Simulation summary

compound & symmetry & system & theory & result \\
\hline
Ag4 Al3 Ga1 Zr4 & Imm2, No. 44 & - & DFT-HSE06 & volume 18.6 Å³/atom \\
In5N2PAs2 & Cm & - & PET-OMat-S (machine-learned potential) & lowest ω$_{opt}$(Γ) (< 0 if imaginary) 41.39 cm-1 \\
Ge6SiC & R3m & -1% uniaxial strain along [0001] & DFT-r2SCAN & strain averaged over the two transverse directions 0.168 % \\
Li2 Mg1 N2 Zn1 & R3m, No. 160 & [11-20], [1-100] shear strain component = +4.5% & PET-MAD-S 1.6+D3(BJ) (machine-learned potential) & strain-induced change in total energy 6.285 meV/atom; shearing stress (τ) 4.550 GPa \\